| crystal | space group | system | method | density of states within about 0.2 eV of the Fermi level [states/eV per atom] | spin polarisation near the Fermi level [%] | largest spin moment on one atom [μB] |
|---|---|---|---|---|---|---|
| orthorhombic Fe5Pt4Ni | Pmmm | (110) surface, 6.5 Å film | r2SCAN | 0.700 | -51.32 | 3.273 |